First-principles data

We ran WC on TaAl in P213 (fixed TaSn cell) and found that its density of states within about 0.2 eV of the Fermi level is 0.937 states/eV per atom. When Ru3Al in Fm-3m is calculated with DFT-LDA, the density of states within about 0.2 eV of the Fermi level is 1.373 states/eV per atom, the mean Fermi velocity is 1.743 10⁵ m/s and the largest spin moment on one atom is 0.000 μB. We ran r2SCAN meta-GGA on ordered Hg0.25Zn0.75Se0.25Te0.75 in P3m1 and found that its volume is 28.7 Å³ per atom. We ran DD-r2SCANH on SrNiH6 in R-3m and found that its calculated smallest direct gap is 4.423 eV. We ran r2SCAN meta-GGA on ZrAl2Ga in P4/mmm and found that its volume is 16.9 Å³ per atom. We ran DFT-LDA on LiNbTe2 in P63/mmc and found that its formation energy is -0.69 eV per atom. We ran HSE06 hybrid DFT on MgHf2Ti in P4/mmm and found that its calculated band gap is 0.00 eV. We ran HSE06 hybrid DFT on PbAl4Sb4S in R3m (remark: without LO-TO splitting) and found that its highest zone-center phonon is 427 cm⁻¹. We ran DFT (PBEsol) on CaNbNO2 in P4mm and found that its volume is 13.4 Å³ per atom. We ran optPBE-vdW on BeHg2Te3 in Cmc21 (remark: doubtful: the gap is so narrow that the bands may be inverted) and found that its hole mass (harmonic mean over directions) is 0.078 m_e. When Ti3NbN2 in Imm2 is calculated with HSE06 hybrid DFT, the calculated band gap is 0.00 eV. We ran PET-OMat-S (machine-learned potential) on ordered Hf0.75Zr0.25O2 in P-43m (remark: without LO-TO splitting) and found that its highest zone-center phonon is 712 cm⁻¹. When Ni2CuAl in P4/mmm is calculated with r2SCAN meta-GGA, the phonon-limited resistivity at 300 K is 8.7 μΩ cm. We ran GAM on Y2PdTe in R-3m and found that its formation energy is -0.58 eV per atom. We ran r2SCAN meta-GGA on KH2SI in Pmma and found that its lowest optical phonon at the zone centre (negative if imaginary) is 25.62 cm⁻¹, its mean electronic relative permittivity is 2.538 and its long-wavelength refractive index (mean over directions) is 1.593. When Ti2Ru in P4/mmm is calculated with r2SCAN meta-GGA, the density of states within about 0.2 eV of the Fermi level is 0.826 states/eV per atom, the Drude plasma energy (mean over directions) is 4.043 eV, the Drude plasma energy (in the basal plane) is 4.396 eV, the Drude plasma energy (along c) is 3.224 eV, the resistivity times mean free path, ρλ (mean over directions) is 11.31 10⁻¹⁶ Ω m² and the resistivity times mean free path, ρλ (in the basal plane) is 9.755 10⁻¹⁶ Ω m².